r2SCAN+rVV10 predicts that MgMnCrSe3 (Cm) has a density of 5.15 g/cm³, an energy above competing phases of 64 meV/atom, a cohesive energy of 3.84 eV/atom and a states at Fermi level of 0.04 per eV per atom.
DFT-r2SCAN predicts that K1 O8 Os1 P2 (C2/m, No. 12) has a density of 4.13 g/cm³, an energy above competing phases of 5 meV/atom and a cohesive energy of 5.21 eV/atom.